Simulation summary

Crystal & Case & Functional & Remark & Result \\
\hline
hydroxyl-covered (0001) face of alpha-Al2O3 bearing 15.3 bridged OH groups per square nanometre & O atom (in CH3AlClO3; bonded to O and C; accepting an H bond from O) of the adsorbed product of the step O-AlMeCl* + O3 → O-AlCl(CH2-OOOH)* (earlier: AlMe2Cl monomer binds at O-H and loses Me as CH4), adsorption density 0.73 nm⁻² & r²SCAN+rVV10 & the product may have lower forms & d_O-O 1.42 Å; length of the O–C bond 1.48 Å; hydrogen-bond distance to the H of the donor O–H group 1.85 Å; height h above the top non-H atom of the adsorbate-free slab 2.7 Å \\
baddeleyite (zirconium oxide) & complex of the oxygen self-interstitial and the oxygen self-interstitial (O_i–O_i), defect charge -2, C1 point symmetry & HSE06 at r²SCAN's lattice & - & O-O bond distance at the defect site 1.410 Å \\